Calculated properties

tetragonal Al5PtRh4 (No. 123) was studied in r2SCAN, where its formation enthalpy equals -1.1 eV/atom. monoclinic AgGa3Sr3 (No. 12) was studied in r2SCAN, where its g(E_F) equals 0.71 per eV per atom. rhombohedral Au4CaGa2Sn (No. 166) was studied in r2SCAN, where its unsigned quadrupole coupling constant (QCC) of Ga equals 45.7 MHz, its frequency of the uppermost Ga NQR line equals 22.9 MHz, its EFG V_zz (Sn) equals 0.36 ×10²¹ V/m² and its EFG asymmetry (Sn) equals 0.00. Within r2SCAN, orthorhombic Cu6Ga5Sr3 (No. 71) is found to have a Sr 4d partial density of states at the Fermi level per eV per Sr atom of 0.41, a Cu 3d partial density of states at the Fermi level per eV per Cu atom of 0.11, a Ga 4s partial density of states at the Fermi level per eV per Ga atom of 0.047 and a Ga 4p partial density of states at the Fermi level per eV per Ga atom of 0.56.